Formula, Space group, Case, Theory, Remark, Result, expt.
NiAuSn₄, P4/mmm, "neutral Sn(Au) defect, vs. pure elements, 24 atoms/cell", HSE, doubtful: it includes the strain energy of another functional's geometry, defect formation energy 1.38 eV, -
(101̄1) LaV₆Sn₆ surface, P6/mmm, film thickness 12.7 Å, SevenNet-l3i5 (machine-learned potential), -, E_surf 1.22 J/m², -
HfZr2Ti2N5, I4mm, -, r²SCAN, -, N(E) within ~0.2 eV of E_F 0.379 states/eV per atom, -
half-Heusler HoAuPb, -, -, LDA, -, calculated E_gap 0.00 eV, -
GaAl₇P₈, P4̄2m, "Hg(Al) defect (site 2 of 4), 1 of 14 replaced", r²SCAN, -, lattice constant a 5.472 Å; c-axis length 11.09 Å; average nearest-neighbor distance at the 4-coordinate dopant site 2.532 Å; volumetric strain based on volume per atom 1.124 %, -
(110) RbKNaSb surface, F4̄3m, film thickness 11.5 Å, HSE, -, ionisation energy 2.79 eV, -
TiPdTe₄, P3̄m1, "Pt(Pd) defect, 1 of 4 replaced", GGA-PBEsol, -, N(E) within ~0.4 eV of E_F 0.595 states/eV per atom, -
Bi4Sb2Se4Te5, Cm, "sheet, 1 layer", LDA, -, calculated E_gap 0.59 eV, -
Sr₂CN₂F₂, P3̄m1, -, GGA-PBEsol, without LO-TO splitting, highest phonon wavenumber at q = 0 (without LO–TO splitting) 2100 cm⁻¹, -
Sn₃SiS₆, R3, -, AK13, -, harmonic average of the effective mass of holes over crystal directions 1.139 m₀, -
(100) PbSn₂Te₃ surface, Immm, film thickness 9.0 Å, N12, doubtful: it includes the strain energy of another functional's geometry, E_surf 0.12 J/m², -
Ta3AlC2, P63/mmc, "Hf substituting for Ta (3-fold site), 1 in 24", GGA-PBEsol, -, N(E) within ~0.4 eV of E_F 0.238 states/eV per atom, -
HfNi₇As₂, I4/mmm, -, HSE, -, N(E) within ~0.2 eV of E_F 0.358 states/eV per atom, -
Au₃Ag₄In₂, C2/m, -, GGA-PBEsol, -, N(E) within ~0.2 eV of E_F 0.302 states/eV per atom; G_VRH 26.85 GPa; Hill Young's modulus E_H 75.02 GPa; Poisson's ratio (Hill) 0.397; longitudinal wave velocity of the polycrystalline aggregate 3.469 km/s; shear sound speed (polycrystalline) 1.433 km/s, -
(112̄0) LiCaSn surface, P6̄m2, film thickness 7.3 Å, GGA-PBEsol, -, E_surf 0.84 J/m², -
K₂YScTe₄, P2/m, "I(Te) defect (next to 3 K, 1 Sc and 2 Y), 1 of 16 replaced", r²SCAN, -, lattice constant a 7.627 Å; unit-cell edge length b 4.394 Å; c-axis length 8.550 Å; average nearest-neighbor distance at the 6-coordinate dopant site 3.377 Å; volumetric strain based on volume per atom 0.005 %, -
(101̄0) ScTi₂Zn₆ surface, P6/mmm, film thickness 6.4 Å, rev-vdW-DF2, -, N(E) within ~0.2 eV of E_F 1.190 states/eV per atom, -
(0001) Mn surface, P6₃/mmc, film thickness 5.9 Å, HSE, -, work function Φ 5.42 eV, "Mn (I-43m): work function 3.9 eV (polycrystal, preferred literature value)"
(112̄0) BaSrCu₂Si₂ surface, P3̄m1, film thickness 6.1 Å, SG4, doubtful: it includes the strain energy of another functional's geometry, E_surf 0.95 J/m², -
HfTi₂Se, Cmcm, -, MACE-MPA-0 (machine-learned potential), -, volume per atom 17.7 Å3/atom, -
Na3Sr3Sb2Bi, P-62m, "(10-10) surface, 7.1 Å film", r²SCAN, -, electron affinity χ 2.49 eV, -
Ca3CrN3, Cmcm, "(001) surface, 5.0 Å film", r²SCAN, -, ionisation energy 3.27 eV, -
NiAg2Cu4, R3m, -, r²SCAN, -, N(E) within ~0.2 eV of E_F 0.437 states/eV per atom, -
La2Rh2Ga, Cmce, -, SG4, doubtful: it includes the strain energy of another functional's geometry, heat of formation -0.74 eV atom⁻¹, -
InGa5Sb3Bi2As, Pmm2, -, PET-MAD-S 1.6 (machine-learned potential), -, heat of formation -0.17 eV atom⁻¹, -
BaIrS₂, Cmcm, -, vdW-DF-cx, -, heat of formation -1.27 eV atom⁻¹, -
SnGe5, P-3m1, -, r²SCAN, doubtful, N(E) within ~0.4 eV of E_F 0.104 states/eV per atom, -
(0001) MgNi₆Ga₈ surface, R3̄, film thickness 9.6 Å, GGA-PBEsol, -, E_surf 1.56 J/m², -
Ag5RhCo6Al4, Fmm2, -, GGA-PBEsol, -, mass per unit volume 8.565 g cm⁻³; nearest-neighbor distance averaged over all atoms 2.480 Å; lattice constant a 7.834 Å; unit-cell edge length b 7.890 Å; c-axis length 13.85 Å; mean interatomic distance between rhodium and its 13 nearest neighbouring atoms 2.778 Å, -
LaCe₃Pt₁₆In₄, P4̄3m, -, MACE-MPA-0 (machine-learned potential), -, bulk modulus B_0 156 GPa, -
Sc2ZrIn, I-4m2, "(100) surface, 8.7 Å film", GGA-PBEsol, -, E_surf 1.45 J/m², -
(100) Nb₈Ni surface, I4/mmm, film thickness 4.8 Å, GGA-PBEsol, -, E_surf 2.74 J/m², -